* monoclinic HfO2 [P21/c], Mo on Hf's site, charge +1, spin 1/2, about C1 symmetry, nucleus: Hf with 7 O at 2.04 to 2.28 Å, 3.4 Å from the atom with the most spin: PBEsol on HSE06 geometries (remark: hardly checked against measurements for such a metal; the isotropic part lacks core polarization) isotropic ¹⁷⁷Hf hyperfine coupling a 6.78 MHz, axial ¹⁷⁷Hf hyperfine coupling b (A∥ = a + 2b) 0.73 MHz